Simulation summary

At the transition-state theory on ωB97M-V//r2SCAN+rVV10 level, H2 adsorbed on a full inhibitor layer of methanesulfonic acid (bound by MeSO3H + OH* → CH3SO3* + H2O; 3.4 per nm²) on amorphous SiO2 surface bearing 4.1 OH groups per nm² (1.45 nm² supercell, gas pressure 10 Pa) (remark: r2SCAN+rVV10 missed its lab check on layers' densities and losses; one patch of a glass that a learned potential made; the slab has a lower form) shows a log₁₀ of the equilibrium fractional surface coverage of the undissociated molecule at 250 °C, reactions excluded of -7.3.